- Sn2PbTe3 [P6322]: r2SCAN meta-GGA (remark: doubtful: the cell and its end members may not have kept one structure) enthalpy of mixing ΔH_mix from the P63/mmc end members PbTe and SnTe 4.173 meV per atom
- SnPbGeCSi8 [P1, #1]: SevenNet-l3i5 (machine-learned potential) bulk modulus B_0 69 GPa
- tolovkite (IrSbS) [P213]: SCAN computed band-gap energy 1.66 eV
- RbKGaF5 [Pmmm, #47]: DFT (PBEsol) Debye temperature derived from elastic moduli 244.2 K
- SrCdZnSi2 [I-4m2, #119]: OFR2 DOS near E_F (about ±0.2 eV) 0.177 states/eV per atom
- EuAg2GaGe [I4mm]: HSE06 hybrid DFT C13 51.57 GPa, C33 104.7 GPa, C44 34.81 GPa, maximum local spin moment 6.999 μB, polycrystalline Poisson's ratio ν (Hill average) 0.285, longitudinal acoustic velocity (polycrystalline average) 3.637 km/s
- half-Heusler ZrPdGe: DFT-LDA C44 78.03 GPa, polycrystalline Poisson's ratio ν (Hill average) 0.323, longitudinal acoustic velocity (polycrystalline average) 5.401 km/s, speed of sound (shear waves, polycrystal) 2.762 km/s, Debye temperature derived from elastic moduli 348.9 K
- Cd3SSe2 [P3m1, #156]: M06-SX computed band-gap energy 1.63 eV
- HfPdCuGe2 [I-4m2, #119]: BEEF-vdW atomic volume 16.5 Å3/atom
- Si2CGe [P-4m2, #115], -1.5% uniaxial strain along [100], other dimensions held: SCAN+rVV10 DOS near E_F (about ±0.2 eV) 0.059 states/eV per atom
- Ga6BAs7 [R3m, #160]: DFT (PBEsol) computed band-gap energy 0.00 eV
- Pt2Pb3Se2Te3 [R3m, #160]: DFT-LDA (remark: doubtful: it includes the strain energy of another functional's geometry) enthalpy of formation -0.23 eV per atom
- Ba2NF [R-3m, #166], +0.8% biaxial strain in the (0001) plane: DFT (PBEsol) atomic volume 22.5 Å3/atom
- Ba2SeTe [P4/mmm]: rev-vdW-DF2 computed band-gap energy 1.68 eV
- KCsLiVTe4 [I-4]: PET-MAD-S 1.6+D3(BJ) (machine-learned potential) (remark: without LO-TO splitting) ω_max(Γ) 325 cm⁻¹
- Ba2Mg3In [R-3m]: SevenNet-0 (machine-learned potential) (remark: without LO-TO splitting) ω_max(Γ) 153 cm⁻¹
- SiGe4C [P3m1, #156], at 4.5 GPa: r2SCAN meta-GGA a-axis lattice constant 3.689 Å, c lattice constant 9.117 Å, ρ 5.110 g/cc, ⟨d_NN⟩ 2.179 Å, distance from silicon to the closest atom in its first coordination shell 2.298 Å, maximum first-shell Si–neighbour separation r_max 2.370 Å
- SnWS3Se [P3m1, #156]: HSE06 hybrid DFT (remark: doubtful: it includes the strain energy of another functional's geometry) enthalpy of formation -0.31 eV per atom
- Y2ZrN3 [C2/m, #12]: HSEsol computed band-gap energy 0.00 eV
- Ti2Ta3 [R-3m, #166]: SevenNet-0 (machine-learned potential) lowest q = 0 optical phonon frequency ν_opt (minus sign if imaginary) 73.04 cm⁻¹
- Be5Ti [P6/mmm, #191]: PBEsol+SOC enthalpy of formation -0.20 eV per atom
- MgHg3S2Se2 [R3m]: MACE-MPA-0 (machine-learned potential) enthalpy of formation -0.30 eV per atom
- Lu3AlC [Pm-3m, #221], on the lattice of Y3AlC: HSE06 hybrid DFT DOS near E_F (about ±0.2 eV) 0.095 states/eV per atom
- CsCdSb [P4/nmm, #129], on the lattice of CsCdAs: DFT (PBEsol) computed band-gap energy 0.00 eV